Simulation summary

Q: What does r2SCAN give for interstitial H in amorphous In-Ga-Zn oxide (In:Ga:Zn = 4:1:1) (174-atom sample no. 2, Fermi level at the conduction band minimum, against ½H2) (remark: a learned potential made the glass; the activation energy is too high, to judge by measurements)?
A: The formation energy of the most stable site plus percolation barrier for migration, charge +1 is -0.16 eV.

Q: What does r²SCAN+rVV10 give for P42/nmc tetragonal HfO2 containing 12.5% aluminum and 6.25% molybdenum on the metal sites (0 GPa, Hf26Al4Mo2O64 quasirandom supercell, single configuration) (remark: the tetragonal cell is distorted, and is tetragonal only on average)?
A: The Al effective coordination number is 4.5, the mean bond length around Al is 1.847 Å, the Hf effective coordination number is 6.4, the mean bond length around Hf is 2.121 Å, the Mo effective coordination number is 4.9 and the mean bond length around Mo is 1.873 Å.

Task: estimate the LAK on r²SCAN geometries result for a Ga atom (bonded to 4 O; 2.79 Å from the defect) at interstitial H (charge -1; as H on metal; nearest metals Ga at 1.6 Å, Zn at 1.8 Å, Ga at 2.8 Å, Ga at 2.9 Å and In at 3.1 Å) in amorphous In-Ga-Zn oxide (In:Ga:Zn = 1:4:1) (remark: such values missed their lab check; a learned potential made the glass; usually not the lowest form at this charge; includes a lasting rearrangement of the glass).
Answer: ⁷¹Ga C_Q 17.3 MHz

Q: What does HSEsol give for a magnesium–yttrium defect pair (Mg_Al–Y_Al) in corundum (alumina) (energetically preferred configuration in each charge state) (remark: the supercell may bias an open shell's anisotropy; not checked against measurements)?
A: The lowest principal value of the force dipole tensor at defect charge q = 0 (positive when it dilates the crystal) is 20.6 eV, the intermediate eigenvalue of the elastic dipole tensor in charge state 0 (positive for lattice expansion) is 27.3 eV and the elastic dipole tensor, max. principal value (q = 0, > 0 for expansion) is 33.5 eV.

Q: What does PBEsol give for a free-standing 0.68 nm thick (111) film of Pt [Fm-3m] (3 atomic layers, with 7.5 O atoms/nm² adsorbed in an ordered layer on the top face, 300 K, current along [10-1]) (remark: not checked against measurements)?
A: The ballistic conductance per unit width for a Fermi level shift of -0.2 eV is 10.7 G₀/nm, the ballistic conductance per unit width for a Fermi level shift of -0.1 eV is 8.59 G₀/nm, the ballistic conductance per unit width for a Fermi level shift of +0.1 eV is 9.79 G₀/nm and the ballistic conductance per unit width for a Fermi level shift of +0.2 eV is 9.50 G₀/nm.

Task: estimate the RPBE result for a single Ti adatom on Ta(110) under 3% of biaxial tension (remark: not checked against measurements; functionals disagree on its spin).
Answer: lowest hopping diffusion barrier 0.325 eV

Task: estimate the r2SCAN result for molybdenum in an interstitial position (Mo_i) in cubic ordered Ga0.75Al0.25P [P-43m] (ordered alloy).
Answer: nearest-neighbour Mo–Ga distance, charge state +2 2.54 Å, nearest-neighbour Mo–Ga distance, charge state +1 2.54 Å and nearest-neighbour Mo–Ga distance, charge state 0 2.50 Å

Task: estimate the r2SCAN result for Be migration by the interstitial mechanism in ZrB2 [P6/mmm].
Answer: magnetic moment of Be in the lowest-energy state 0 μ_B, defect-induced volume change upon relaxation, lowest-energy state 16.3 Å³ and d_min(Be-B) in the lowest-energy configuration 1.95 Å

Task: estimate the PBEsol on HSE06 geometries result for Y on Ge's site next to a vacancy of O in α-quartz GeO2 [P3121] (charge 0, spin 1/2, about C1 symmetry, nucleus: O with 2 Ge at 1.72 to 1.76 Å, 5.28 Å from the atom with the most spin) (remark: this charge is never the stable one).
Answer: isotropic ¹⁷O HFCC -3.68 MHz, A_dip(¹⁷O) (A∥ = A_iso + 2A_dip) -1.31 MHz, quadrupolar coupling constant χ of oxygen-17 -7.58 MHz and Voronoi atomic spin population ρ 0.008 electrons

Task: estimate the optB88-vdW//rev-vdW-DF2 result for CH3CHI adsorbed on Ru(0001) precovered with 5.9 Cl per nm² (1.02 nm² cell) (remark: the same calculation in rev-vdW-DF2 missed its lab check on clean surfaces).
Answer: energy of formation from CH4(g), HI(g) and H2(g) 0.73 eV and coverage-induced change in adsorption energy from the clean surface (positive if weaker) -1.27 eV

Task: estimate the HSE06//r²SCAN+rVV10 result for the reaction HF(g) → F(surface) + 1/2 H2(g) on initially bare 4H-SiC(11-20), after adsorbing 18.6 F per nm² (1.07 nm² cell) (remark: r2SCAN+rVV10 missed its lab check on metals; a rebuilt layer, which a real surface needn't reach).
Answer: average ΔE of reaction over the coverage range from zero to the present coverage -1.18 eV

Q: What does r2SCAN give for interstitial O at the asymmetric 35.4° grain boundary (1 -4 1)/(-11 -4 5) (Σ27) in fcc Ir (site ranked 1 of 123 from the most stable by a learned potential, 1.06 solute atoms per nm²)?
A: The smallest distance between an oxygen atom and any iridium atom is 2.02 Å, the Bader charge of the O solute is -0.93 e and the oxygen solute atomic volume from Voronoi tessellation is 13.6 Å³.

Q: What does r2SCAN give for an In atom (with a share of the trapped electrons; neighbours O at 2.17, 2.20, 2.23, 2.24 and 2.24 Å; nearest metal Zn at 3.17 Å; 2.1 Å from the defect) at an O vacancy (charge 0; the missing O was bonded to 2 In and 2 Zn; nearest metals Zn at 1.7 Å, In at 2.1 Å, In at 2.1 Å, Zn at 2.7 Å and Zn at 3.3 Å) in amorphous oxide of In and Zn in the atomic ratio 1:2 (remark: a learned potential made the glass; it may ionize in a larger cell)?
A: The number of s electrons gained within the atom's sphere on introducing the defect is 0.05.

Q: What does DD-RSH-CAM give for cobalt replacing zinc (Co_Zn) in orthorhombic ordered Mg0.5Zn0.5O [Pmc2_1] (ordered alloy) (remark: this method missed its lab check on levels)?
A: The zero-phonon transition energy for electron capture by the q = +1 defect is 2.98 eV, the Franck-Condon shift d_FC for capture of an electron by a center of charge +1 is 1.27 eV, the avg. phonon energy (e⁻ capture at q = +1) is 80 meV, the S (Huang–Rhys, lower bound) for e⁻ capture at q = +1 is 15.9, the classical barrier for electron capture by multiphonon emission at a center of charge +1 is 0.58 eV and the peak photon energy emitted if electron capture by the +1 charge state is radiative is 1.71 eV.

Q: What does HSE06-D3(BJ)//r²SCAN+rVV10 give for a neutral Sn atom on C's site in clean diamond(001)-2×1 (1.01 nm² cell) (remark: r2SCAN+rVV10 missed its lab check; includes a rearrangement of the surface)?
A: The layer-9-to-layer-3 segregation energy, inter-row position, negative values favour segregation is -4.20 eV and the energy change on moving the atom from the ninth to the fourth layer, beneath a dimer row is 1.90 eV.

Task: estimate the optB88-vdW//rev-vdW-DF2 result for the surface reaction AlH3Cl* + ZrCl3* → ZrHCl3* + AlH2Cl* on an Al-terminated (110) slab of D0_23 ZrAl3 (remark: this method puts whole depositions too far uphill).
Answer: reaction energy with each species adsorbed separately -0.86 eV

Task: estimate the LAK on r²SCAN geometries result for cubic ZnS (F-43m) doped with Ga on 1.56% of the Zn sites (4.0×10²⁰ cm⁻³) (periodic neutral impurities, r2SCAN lattice of the undoped host, spin-orbit coupling neglected) (remark: not checked against measurements; the conduction band edge is ill-defined).
Answer: doping-induced shift of the lowest majority-spin CBM sublevel -0.648 eV, majority-spin spectral weight of the lowest CBM sublevel 20 %, energy shift upon doping of the second-lowest majority-spin level of the split conduction band minimum 0.107 eV and spectral weight of the second-lowest level into which the conduction band edge splits, majority spin 79 %

Q: What does PBEsol on r²SCAN geometries give for the recoil ejection of ZnCl2 from the surface of a-InGaZnO4 with OH (reconstructed) + 6.9 HCl nm⁻² (surface-normal impulse toward the vacuum on all of ZnCl2, linked to the slab by 2 Zn–Cl bonds, its Zn located 2.13 Å below the uppermost atom, 1.16 nm² cell at 0 K) (remark: not checked against measurements; a learned potential made the glass)?
A: The E_removal (neutral ZnCl2 to infinite separation, unrelaxed) is 3.12 eV.

Q: What does r²SCAN+rVV10 give for the reaction Si-H* + Mg(EtCp)2 → Si-Mg(EtCp)* + EtCpH (ligand exchange on a hydrogen-ended surface) on Si(100)-(2×1):H (one H per dimer atom) (1.18 nm² supercell) (remark: not checked against measurements)?
A: The initial-state adsorption energy ΔE_ads (negative if energetically favourable) is -0.71 eV, the reaction energy after byproduct desorption, relative to the separated reactants is 0.58 eV, the energy change on going from infinitely separated reactants to surface-bound products, before any desorb is -0.01 eV and the desorption energy of the gaseous byproduct is 0.59 eV.

Task: estimate the r2SCAN result for ZrN [Fm-3m] (in shear on (110) along [001], other stresses relaxed).
Answer: ε_⊥ (normal to the slip plane) at shear strain γ = 21% -0.5 %, ε_⊥ (normal to the slip plane) at shear strain γ = 24.5% -0.7 %, ε_⊥ (normal to the slip plane) at shear strain γ = 28% -0.9 % and ε_⊥ (normal to the slip plane) at shear strain γ = 31.5% -1.2 %

Task: estimate the HSE06 result for a Ga dangling bond (backed by two As and one O) with Ge in place of the Ga near the interface of Al2O3 on cation-terminated In0.5Ga0.5As(001) (in In0.5Ga0.5As, 0.3 Å from the lower cation-terminated In0.5Ga0.5As(001)/Al2O3 interface (no. 2)) (remark: one site in one model; the defect moves or rebonds away from this site).
Answer: total spin moment in charge state +1 1 μ_B, shortest bond length of the Ge atom, to O, charge state +1 1.799 Å, Q(Ge) from IAO analysis, charge state +1 0.76 e and maximum on-site spin moment from Hirshfeld partitioning, on Ge, charge state +1 0.29 μ_B

Task: estimate the r²SCAN ΔSCF on r²SCAN+rVV10 geometries result for a C atom (bonded to 3 H and C; 1.9 Å above the adsorbate-free surface's top heavy atom) of intact adsorbed AlEt3 on bare monoclinic HfO2(001) (coverage 0.95 per nm²) (remark: not checked against measurements; the surface is metastable, as it has a lower form; at best metastable, as a reacted form is lower).
Answer: C 1s binding energy shift relative to C bonded to 3 H and C in gas-phase AlEt3 -0.02 eV, initial-state C 1s CLS vs. C bonded to 3 H and C in gas-phase AlEt3 1.41 eV and final-state component of the C 1s core-level shift (CLS) vs. C bonded to 3 H and C in gas-phase triethylaluminum -1.43 eV

Q: What does HSE06 give for the oxygen self-interstitial (O_i) in ordered Hf0.5Zr0.5O2 [Pc] (overall spin moment 1 μB when the defect charge is -1, 0 μB when it is -2) (remark: one charge is never the lowest (negative U); the host also self-traps holes; from an extrapolated curve; such barriers missed their lab check, and real ones can be far lower)?
A: The classical thermal barrier for hole capture from the 1D configuration-coordinate model, starting charge state -2 is 0.02 eV.

Q: What does r²SCAN+rVV10 give for the reaction Si-C + HBr → Si-Br + H-C of one molecule with one Si-C bond in amorphous SiOCN with 11 at.% H (Si40O40N18C10H14 model) (at one 1.98 Å bond picked for a low transition state and for a low product, with the attacked Si bonded to 2 O, 1 N and 1 C, and the leaving C to 2 H and 2 Si at angles of 97°, 109° and 140° to the bond, with the molecule beside it, before it reacts) (remark: the glass is a bond-switching model)?
A: The Bader charge on the attacked Si atom is 3.04 e, the net Bader charge on the departing C is -1.35 e, the atoms-in-molecules (AIM) net charge of the molecule's bromine is -0.18 e and the q_Bader(transferred H) is 0.19 e.

Q: What does HSE06 give for a chlorine–lithium defect pair (Cl_O–Li_Ga) in β-gallium oxide [C2/m] (charge +1, spin 1, on the Ga site with 4 O at a mean 1.84 Å and the O site with 3 Ga at a mean 1.91 Å, about Cs symmetry, nucleus: Li with 3 O at 1.78 to 1.84 Å and 1 Cl at 2.24 Å, part of the defect, 1.84 Å from the atom with the most spin)?
A: The net p-electron spin within the atom's projector augmented-wave sphere is -0.002 electrons.

Task: estimate the RPBE ΔSCF on r²SCAN+rVV10 geometries result for an F atom (bonded to Ti of the surface) of reacted CF2 (split into CF (on Si and Ti) and F (on Ti)) on bare (001) surface of C54-TiSi2 (surface coverage 0.64 nm⁻²) (remark: its lab check passed, but had no case like this; the thin slab distorts; the surface is metastable, as it has a lower form; other products may be lower).
Answer: E_B(F 1s) (E_F = 0, calibrated to one experimental line) 683.74 eV

Q: What does HSE06 on r²SCAN geometries give for a Ga atom (bonded to 4 O at 1.83 to 1.89 Å) (the higher in coupling of 2 such) in amorphous oxide of In and Ga in the atomic ratio 1:1 (non-defective cell, melt-quench realization 8) (remark: such values missed their lab check; a learned potential made the glass)?
A: The ⁷¹Ga C_Q is -14.8 MHz.

Task: estimate the r²SCAN+rVV10//rev-vdW-DF2 result for the reaction Si2Cl6* → 2 SiCl3* on Si-terminated NbSi2(10-12) precovered with 13.7 Si per nm² (surface cell area 1.53 nm²) (remark: the same calculation in rev-vdW-DF2 missed its lab check on clean surfaces' barriers; the layer has a lower arrangement that the search missed; the clean surface's value is doubtful; DFT didn't follow the whole path; it binds differently on the clean surface).
Answer: change in transition-state energy from the clean surface, with both energies relative to the gas 0.43 eV

Q: What does r²SCAN ΔSCF on r²SCAN+rVV10 geometries give for a surface As atom (bonded to 3 Ga, and to Mg of the adsorbate; 0.2 Å below the adsorbate-free surface's top heavy atom) beside intact adsorbed MgCp2 on clean GaAs(110) surface (surface coverage 0.74 nm⁻²) (remark: its lab check passed, but had no case like this; partly dissociated, with a bond stretched by over 18%)?
A: The XPS chemical shift of As 3d5/2 from the substrate component is -0.18 eV, the initial-state contribution to the As 3d5/2 core-level shift relative to the substrate peak is -0.38 eV and the relaxation contribution to the As 3d5/2 chemical shift with respect to the substrate peak is 0.20 eV.

Q: What does HSE06 give for an aluminum–carbon defect pair (Al_Si–C_Si) in low quartz (silica) (energetically preferred configuration in each charge state) (remark: not checked against measurements)?
A: The lowest principal value of the force dipole tensor at defect charge q = -1, Fermi level at the top of the valence band (positive when it dilates the crystal) is -7.3 eV, the middle eigenvalue of the elastic dipole tensor, charge state -1, E_F at the valence band maximum (positive for lattice expansion) is -5.0 eV and the maximum principal elastic dipole, charge -1, E_F − E_VBM = 0 (positive for expansion) is 0.4 eV.

Task: estimate the r2SCAN result for an H atom (of a hydroxyl; nearest O at 0.985 and 1.85 Å; its O has Zn at 2.03 Å (which has 3 O), In at 2.23 Å (6 O)) at interstitial H (charge +1; as a hydroxyl; nearest metals Zn at 2.4 Å, In at 2.6 Å, Zn at 2.8 Å, Ga at 3.2 Å and Ga at 3.4 Å) in amorphous InGaZnO_x (In/Ga/Zn molar ratio 3/2/1) (remark: such values missed their lab check, which had only other elements; a learned potential made the glass).
Answer: quadrupolar coupling C_Q(²H) 0.240 MHz and quadrupolar asymmetry parameter η_Q 0.08

Task: estimate the optB86b-vdW result for parallel bilayer GaSe with AbbA BccB stacking (anion sites in capitals, lowest plane first, at a biaxial strain of -4%) (remark: not checked against measurements).
Answer: VB edge position relative to E_vac on the upper side -5.870 eV and E_C − E_vac,top -3.799 eV